DFT results

compound, space group, functional, density [g/cm³], energy above competing phases [meV/atom], cohesive energy [eV/atom], measured
NaMnP, "P4/nmm, No. 129", r²SCAN+rVV10, 3.27, -145, 3.41, "density 3.13 g/cm³ (Cu2Sb type, measured density)"